Calculated properties

At the PBEsol level, Al,Ta co-doped antipolar orthorhombic Pbca Hf₀.₅Zr₀.₅O₂ with 6.25% Al and 6.25% Ta on the cation sites (+2% biaxial strain relative to the polar phase's (001) plane, lowest-energy orientation for this phase, one Hf₁₄Zr₁₄Al₂Ta₂O₆₄ SQS cell) (remark: not checked against measurements) shows a minimum pseudocubic lattice parameter of 4.891 Å, an intermediate pseudocubic lattice constant of 5.096 Å and a longest pseudocubic axis of 5.348 Å.

According to r²SCAN+rVV10, anion-doped polar o-ZrO₂ with 3.12% of the anion sites occupied by N and 1.56% of the O sites vacant as charge compensation (clamping: polar-phase (001) plane at -2% biaxial strain, orientation: lowest in energy for this phase, cell: Zr₃₂O₆₁N₂) (remark: not checked against measurements) has a minimum pseudocubic lattice parameter of 4.963 Å, an intermediate pseudocubic lattice constant of 5.161 Å and a longest pseudocubic axis of 5.292 Å.

According to HSE06, monoclinic Hf₀.₅Zr₀.₅O₂ (P21/c) alloyed with Ga and P at 9.38% and 9.38% of the metal sites, respectively (no applied stress, one SQS realization with cell contents Hf₁₃Zr₁₃Ga₃P₃O₆₄) (remark: not checked against measurements) has a minimum pseudocubic lattice parameter of 5.090 Å, an intermediate pseudocubic lattice constant of 5.208 Å and a longest pseudocubic axis of 5.368 Å.

At the r²SCAN+rVV10 level, the tetragonal polymorph of HfO₂ (P42/nmc) with 6.25% of its cation sites taken by Mg and 6.25% by Mo (no applied stress, one SQS realization with cell contents Hf₂₈Mg₂Mo₂O₆₄) (remark: not checked against measurements; the tetragonal cell is distorted, and is tetragonal only on average) shows a minimum pseudocubic lattice parameter of 5.055 Å, an intermediate pseudocubic lattice constant of 5.061 Å and a longest pseudocubic axis of 5.162 Å.

According to PBEsol, the tetragonal polymorph of HfO₂ (P42/nmc) with 3.12% of its cation sites taken by Ca and 6.25% by Ta (no applied stress, one SQS realization with cell contents Hf₂₉Ta₂CaO₆₄) (remark: not checked against measurements; the tetragonal cell is distorted, and is tetragonal only on average) has a minimum pseudocubic lattice parameter of 5.075 Å, an intermediate pseudocubic lattice constant of 5.080 Å and a longest pseudocubic axis of 5.127 Å.

According to r²SCAN+rVV10, P21/c-phase ZrO₂ doped with magnesium (3.12% of cations), with oxygen vacancies on 1.56% of oxygen sites for charge compensation and on another 3.12% without compensation (no applied stress, one SQS realization with cell contents Zr₃₁MgO₆₁) (remark: not checked against measurements) has a minimum pseudocubic lattice parameter of 5.140 Å, an intermediate pseudocubic lattice constant of 5.198 Å and a longest pseudocubic axis of 5.305 Å.

According to r2SCAN, indium-doped HfO₂ in the polar Pca2_1 phase, In on 6.25% of cation sites with compensating V_O on 1.56% of O sites (-2% biaxial strain relative to the polar phase's (001) plane, lowest-energy orientation for this phase, one Hf₃₀In₂O₆₃ SQS cell) (remark: not checked against measurements) has a minimum pseudocubic lattice parameter of 4.939 Å, an intermediate pseudocubic lattice constant of 5.143 Å and a longest pseudocubic axis of 5.270 Å.

According to LDA, antipolar orthorhombic (Pbca) ZrO2 with N on 3.12% of the anion sites and H on 3.12% of the anion sites (stress-free, Zr32O60N2H2 cell) (remark: not checked against measurements) has a minimum pseudocubic lattice parameter of 4.990 Å, an intermediate pseudocubic lattice constant of 5.048 Å and a longest pseudocubic axis of 5.206 Å.

At the r²SCAN+rVV10 level, Mg,Nb co-doped antipolar orthorhombic Pbca HfO₂ with 6.25% Mg and 12.5% Nb on the cation sites (no applied stress, one SQS realization with cell contents Hf₂₆Nb₄Mg₂O₆₄) (remark: not checked against measurements) shows a minimum pseudocubic lattice parameter of 4.967 Å, an intermediate pseudocubic lattice constant of 5.031 Å and a longest pseudocubic axis of 5.199 Å.

At the r2SCAN level, cation-codoped polar orthorhombic ZrO₂ containing La (6.25% of cation sites) and Ta (6.25% of cation sites) (0% biaxial strain relative to the polar phase's (001) plane, lowest-energy orientation for this phase, one Zr₂₈La₂Ta₂O₆₄ SQS cell) (remark: not checked against measurements) shows a minimum pseudocubic lattice parameter of 5.108 Å, an intermediate pseudocubic lattice constant of 5.131 Å and a longest pseudocubic axis of 5.309 Å.

At the PBEsol level, non-polar orthorhombic (Pbcn) Hf0.5Zr0.5O2 with S on 1.56% of the anion sites (no applied stress, one SQS realization with cell contents Hf₁₆Zr₁₆O₆₃S) (remark: not checked against measurements) shows a minimum pseudocubic lattice parameter of 4.971 Å, an intermediate pseudocubic lattice constant of 5.206 Å and a longest pseudocubic axis of 5.691 Å.

According to PBEsol, P21/c HfO₂ with La on 12.5% of the cation sublattice and compensating vacancies on 3.12% of the O sublattice, the dopants filling neighbouring cation planes in sequence, perpendicular to the a axis of the polar phase (Hf₂₈La₄O₆₂ supercell, zero stress) (remark: not checked against measurements) has a minimum pseudocubic lattice parameter of 5.173 Å, an intermediate pseudocubic lattice constant of 5.191 Å and a longest pseudocubic axis of 5.338 Å.

According to HSE06, P21/c HfO₂ with 6.25% of the cations replaced by Ag, charge-balanced by O vacancies at 4.69% site concentration (no applied stress, one SQS realization with cell contents Hf₃₀Ag₂O₆₁) (remark: not checked against measurements) has a minimum pseudocubic lattice parameter of 5.133 Å, an intermediate pseudocubic lattice constant of 5.178 Å and a longest pseudocubic axis of 5.316 Å.

According to LDA, Sc,V co-doped antipolar orthorhombic Pbca HfO₂ with 3.12% Sc and 3.12% V on the cation sites (no applied stress, one SQS realization with cell contents Hf₃₀ScVO₆₄) (remark: not checked against measurements) has a minimum pseudocubic lattice parameter of 4.935 Å, an intermediate pseudocubic lattice constant of 4.992 Å and a longest pseudocubic axis of 5.165 Å.

At the PBEsol level, Ga-doped antipolar orthorhombic Pbca ZrO₂ with 6.25% Ga on the cation sites and 1.56% charge-compensating O vacancies on the O sites (-1% biaxial strain relative to the polar phase's (001) plane, lowest-energy orientation for this phase, one Zr₃₀Ga₂O₆₃ SQS cell) (remark: not checked against measurements) shows a minimum pseudocubic lattice parameter of 4.991 Å, an intermediate pseudocubic lattice constant of 5.093 Å and a longest pseudocubic axis of 5.195 Å.

According to r2SCAN, antipolar Pbca HfO₂ with a cation-site Ca fraction of 3.12% and O-site vacancy fractions of 1.56% compensating plus 3.12% uncompensated (no applied stress, one SQS realization with cell contents Hf₃₁CaO₆₁) (remark: not checked against measurements) has a minimum pseudocubic lattice parameter of 5.007 Å, an intermediate pseudocubic lattice constant of 5.065 Å and a longest pseudocubic axis of 5.229 Å.

At the HSE06 level, monoclinic ZrO₂ (P21/c) alloyed with Zn and Mo at 6.25% and 6.25% of the metal sites, respectively (no applied stress, one SQS realization with cell contents Zr₂₈Zn₂Mo₂O₆₄) (remark: not checked against measurements) shows a minimum pseudocubic lattice parameter of 5.132 Å, an intermediate pseudocubic lattice constant of 5.172 Å and a longest pseudocubic axis of 5.321 Å.

According to r²SCAN+rVV10, Hf₀.₇₅Zr₀.₂₅O₂ in the tetragonal P42/nmc structure with Y replacing 12.5% of the cations, charge-balanced by vacancies on 3.12% of the O sites (no applied stress, one SQS realization with cell contents Hf₂₁Zr₇Y₄O₆₂) has a minimum pseudocubic lattice parameter of 5.100 Å, an intermediate pseudocubic lattice constant of 5.101 Å and a longest pseudocubic axis of 5.132 Å.

At the r²SCAN+rVV10 level, antipolar orthorhombic (Pbca) HfO2 with Sc on 6.25% of the cation sites and compensating vacancies on 1.56% of the O sites (clamped to the polar phase's (001) plane at -1% biaxial strain, in its own lowest orientation, one quasi-random Hf30Sc2O63 cell) (remark: not checked against measurements) shows a minimum pseudocubic lattice parameter of 4.969 Å, an intermediate pseudocubic lattice constant of 5.082 Å and a longest pseudocubic axis of 5.172 Å.

According to r2SCAN, monoclinic (P21/c) ZrO2 with Ba on 3.12% of the cation sites and W on 3.12% of the cation sites (stress-free, one quasi-random Zr30BaWO64 cell) (remark: not checked against measurements) has a minimum pseudocubic lattice parameter of 5.175 Å, an intermediate pseudocubic lattice constant of 5.248 Å and a longest pseudocubic axis of 5.324 Å.

At the r²SCAN+rVV10 level, antipolar orthorhombic (Pbca) HfO2 with Gd on 6.25% of the cation sites and compensating vacancies on 1.56% of the O sites (clamped to the polar phase's (111) plane at +1% biaxial strain, in its own lowest orientation, one quasi-random Hf30Gd2O63 cell) (remark: not checked against measurements) shows a minimum pseudocubic lattice parameter of 5.067 Å, an intermediate pseudocubic lattice constant of 5.093 Å and a longest pseudocubic axis of 5.250 Å.

According to r2SCAN, centrosymmetric orthorhombic (Pbcn) HfO₂ with Sr dopants on 3.12% and Mo dopants on 3.12% of the metal sites (no applied stress, one SQS realization with cell contents Hf₃₀SrMoO₆₄) (remark: not checked against measurements) has a minimum pseudocubic lattice parameter of 4.923 Å, an intermediate pseudocubic lattice constant of 5.225 Å and a longest pseudocubic axis of 5.738 Å.

At the r²SCAN+rVV10 level, polar orthorhombic (Pca21) Hf0.5Zr0.5O2 with Sr on 3.12% of the cation sites and compensating vacancies on 1.56% of the O sites (clamped to the polar phase's (111) plane at 0% biaxial strain, in its own lowest orientation, one quasi-random Zr16Hf15SrO63 cell) (remark: not checked against measurements) shows a minimum pseudocubic lattice parameter of 5.048 Å, an intermediate pseudocubic lattice constant of 5.086 Å and a longest pseudocubic axis of 5.260 Å.

According to r2SCAN, Gd-doped antipolar orthorhombic Pbca HfO₂ with 12.5% Gd on the cation sites and 3.12% charge-compensating O vacancies on the O sites (0% biaxial strain relative to the polar phase's (001) plane, lowest-energy orientation for this phase, one Hf₂₈Gd₄O₆₂ SQS cell) (remark: not checked against measurements) has a minimum pseudocubic lattice parameter of 5.077 Å, an intermediate pseudocubic lattice constant of 5.126 Å and a longest pseudocubic axis of 5.274 Å.

According to PBEsol, centrosymmetric orthorhombic (Pbcn) Hf₀.₅Zr₀.₅O₂ with Ba dopants on 6.25% and Nb dopants on 12.5% of the metal sites (no applied stress, one SQS realization with cell contents Hf₁₃Zr₁₃Nb₄Ba₂O₆₄) (remark: not checked against measurements) has a minimum pseudocubic lattice parameter of 4.963 Å, an intermediate pseudocubic lattice constant of 5.223 Å and a longest pseudocubic axis of 5.659 Å.

At the PBEsol level, antipolar orthorhombic (Pbca) ZrO2 with Al on 6.25% of the cation sites and H on 3.12% of the anion sites (stress-free, one quasi-random Zr30Al2O62H2 cell) (remark: not checked against measurements) shows a minimum pseudocubic lattice parameter of 5.004 Å, an intermediate pseudocubic lattice constant of 5.035 Å and a longest pseudocubic axis of 5.215 Å.

At the r²SCAN+rVV10 level, the tetragonal polymorph of HfO₂ (P42/nmc) with 12.5% of its cation sites taken by Y and 6.25% by Mo (no applied stress, one SQS realization with cell contents Hf₂₆Y₄Mo₂O₆₄) (remark: not checked against measurements; the tetragonal cell is distorted, and is tetragonal only on average) shows a minimum pseudocubic lattice parameter of 5.083 Å, an intermediate pseudocubic lattice constant of 5.107 Å and a longest pseudocubic axis of 5.190 Å.

According to LDA, Hf₀.₇₅Zr₀.₂₅O₂ in the tetragonal P42/nmc phase with 6.25% silicon substitution on the cation sublattice (no applied stress, one SQS realization with cell contents Hf₂₃Zr₇Si₂O₆₄) (remark: not checked against measurements; the tetragonal cell is distorted, and is tetragonal only on average) has a minimum pseudocubic lattice parameter of 4.992 Å, an intermediate pseudocubic lattice constant of 5.007 Å and a longest pseudocubic axis of 5.125 Å.

At the LDA level, Ag-doped antipolar orthorhombic Pbca Hf₀.₅Zr₀.₅O₂ with 6.25% Ag on the cation sites and 4.69% charge-compensating O vacancies on the O sites (no applied stress, one SQS realization with cell contents Hf₁₅Zr₁₅Ag₂O₆₁) (remark: not checked against measurements) shows a minimum pseudocubic lattice parameter of 4.954 Å, an intermediate pseudocubic lattice constant of 5.060 Å and a longest pseudocubic axis of 5.190 Å.

At the LDA level, polar orthorhombic (Pca21) HfO2 with Al on 12.5% of the cation sites and compensating vacancies on 3.12% of the O sites (clamped to the polar phase's (001) plane at +2% biaxial strain, in its own lowest orientation, one quasi-random Hf28Al4O62 cell) (remark: not checked against measurements; the best-oriented polar phase is strongly distorted) shows a minimum pseudocubic lattice parameter of 4.889 Å, an intermediate pseudocubic lattice constant of 5.035 Å and a longest pseudocubic axis of 5.286 Å.

At the LDA level, Ga-doped antipolar orthorhombic Pbca ZrO₂ with 12.5% Ga on the cation sites and 3.12% charge-compensating O vacancies on the O sites (+2% biaxial strain relative to the polar phase's (111) plane, lowest-energy orientation for this phase, one Zr₂₈Ga₄O₆₂ SQS cell) (remark: not checked against measurements) shows a minimum pseudocubic lattice parameter of 5.015 Å, an intermediate pseudocubic lattice constant of 5.071 Å and a longest pseudocubic axis of 5.203 Å.

At the PBEsol level, Ti-alloyed polar Pca2₁ Hf₀.₅Zr₀.₅O₂ with Ti on 12.5% of cation sites (0% biaxial strain relative to the polar phase's (001) plane, lowest-energy orientation for this phase, one Hf₁₄Zr₁₄Ti₄O₆₄ SQS cell) (remark: not checked against measurements) shows a minimum pseudocubic lattice parameter of 4.992 Å, an intermediate pseudocubic lattice constant of 5.029 Å and a longest pseudocubic axis of 5.225 Å.